First-principles data

Q: What does r²SCAN+U give for K2Mn(SO4)2·4H2O (P-1)?
A: The ΔE_f is -1.6 eV per atom.
In the lab, K2Mn(SO4)2(H2O)4 (C2/m) shows a formation enthalpy of -884 kcal/mol (298 K).

Q: What does DFT-r2SCAN give for Ir3Mn2La (P6/mmm, hexagonal)?
A: The ε″ (interband, 3 eV) is 16 and the ε″ (interband, 5 eV) is 7.5.

Task: estimate the DFT-r2SCAN result for Cu7BaK3S6 (C2/m, monoclinic).
Answer: ΔE_f -0.9 eV per atom

Task: estimate the r²SCAN+U shifted to the HSE06 gap result for infinite-layer FeSrO2 (P4/mmm, tetragonal).
Answer: theoretical onset–gap separation (E_onset − E_gap) 0.29 eV, direct absorption onset at α = 10 μm⁻¹ 3.54 eV, α at 589 nm (direct transitions only) 0.00 per μm and photovoltaic efficiency limit of a 0.5 μm film from direct optical transitions 15.9 %